Calculated properties

LAK on r2SCAN geometries gives an O atom (bonded to 1 In, 1 Ga and 1 Zn; 3.26 Å from the defect) at interstitial H (charge +1; as a hydroxyl; nearest metals Zn at 2.3 Å, Zn at 2.5 Å, In at 2.5 Å, In at 2.6 Å and In at 2.8 Å) in a-InGaZnO4 (remark: such values missed their lab check; a learned potential made the glass) a nuclear quadrupole coupling constant C_Q of ¹⁷O of 4.42 MHz.